Calculated properties

Si(100)-(2×1), with one Cl on each dimer atom, etch step (*O)2(*SiCl)SiCl + HCl(g) → (*O)(*SiCl)SiCl2 + *OH (HCl breaking the Si-O back bond; O inserted in two of its back bonds), 1.18 nm² cell by RPBE//r2SCAN+rVV10 (remark: r2SCAN+rVV10 missed its lab check on barriers) => Ea (from the adsorbed state) 1.93 eV, barrier height relative to the separated reactants 1.98 eV, backward barrier 1.01 eV, overall Ea (max. rise from any state to a later state) 1.98 eV
the (211) twin boundary in C11b MoSi2 by LAK + Landauer transport (remark: the same calculation in r2SCAN missed its lab check on pure metals' clean boundaries; sensitive to the cell, as the crystal has few channels) => resistance–area product (RA) 9.02 fΩ m², mean electron reflection probability 49.1 %, ballistic Landauer conductance per unit area 0.05441 ×10¹⁵ S/m²
amorphous indium gallium zinc oxide with an atomic ratio of In:Ga:Zn = 1:3:2, In atom (bonded to 5 O; 3.90 Å from the defect) at interstitial H (charge -1; as a hydroxyl; nearest metals Zn at 2.4 Å, Zn at 2.5 Å, Ga at 2.5 Å, Zn at 2.8 Å and In at 3.1 Å) by LAK on r2SCAN geometries (remark: such values missed their lab check, which had only other elements; a learned potential made the glass; metals trap two of the electrons, and in HSE06 such forms are almost never as stable as charge +1; includes a lasting rearrangement of the glass) => nuclear quadrupole interaction constant C_Q(¹¹⁵In) -244 MHz
β-Si₃N₄(0001) surface terminated with 6.0 NH₂ and 6.0 NH per nm², band of the antisymmetric Mo-C stretch of C bonded to Mo and O (mixed with the skeletal bend at C bonded to Mo and O; 2 modes per cell) at the reacting site after the step Mo(CO)6 → Mo(CO)5* + CO, cell area 1.5 nm² by DFT (PBEsol) (remark: the product may have lower forms) => mean internuclear distance r of the bonds taking part in the stretch 2.024 Å
N + O dissociation channel of the isolated NO molecule by r2SCAN-D4//ωB97X-D3(BJ) (remark: not checked against measurements) => bond dissociation energy at 0 K 6.46 eV
aqueous-phase Si–N bond cleavage by H2O, aided by H₃PO₄, in the SiO_xN_y model cluster Si(OSiH₃)₃-NHSiH₃, 3 extra explicit H2O, [etchant] = 1 M, associative pathway by LC-ωPBE-D3(BJ)/SMD//B3LYP-D4 (remark: this method missed its lab check) => free energy of the pre-reaction complex with respect to the isolated reactants at 25 °C 24.8 kJ mol⁻¹, Gibbs energy of activation Δ‡G for TS1 measured from the isolated reactants (formation of the Si-O bond, 25 °C) 58.9 kJ mol⁻¹, ΔG of the first intermediate (adduct) vs. separated reactants at 25 °C 39.6 kJ mol⁻¹, ΔG(separated reactants → TS2) at 25 °C (H transfer) 41.9 kJ mol⁻¹, ΔG of the second intermediate vs. separated reactants (adduct, 25 °C) 15.9 kJ mol⁻¹, Gibbs free energy of TS3 (Si-N bond cleavage) relative to the separated reactants at 25 °C 29.6 kJ mol⁻¹
reaction 3 Al(CH3CH(CH2)CH3)3(g) + RhF6(g) → RhAl(s) + 2 AlF3(g) + 9 CH3C(CH2)CH3(g) + 9/2 H2(g) by rev-vdW-DF2 (remark: this method missed its lab check, putting depositions too far uphill) => electronic contribution to the reaction energy -10.64 eV, reaction Gibbs energy at 200 °C with all gaseous species at partial pressures of 1 bar -20.13 eV, reaction Gibbs energy at 300 °C with all gaseous species at partial pressures of 1 bar -21.82 eV, reaction Gibbs energy at 400 °C with all gaseous species at partial pressures of 1 bar -23.52 eV
bare Mo(110), reaction [C4H9S]* + MoOCl4 → Cl* + [C4H9S]MoOCl3* at a full inhibitor layer of butanethiol (bound by BuSH → C4H9S* + ½ H2; 5.9 per nm²), 1.54 nm² cell by rev-vdW-DF2//r2SCAN+rVV10 (remark: not checked against measurements) => ΔE, separated reactants → adsorbed products -1.67 eV, reaction energy from the separated reactants to the separated products 0.74 eV